Simulation summary

Calculations on RuCu8 (space group I4/mmm) (under 6 GPa) with HISS yield a volume per atom of 11.7 Å^3/atom.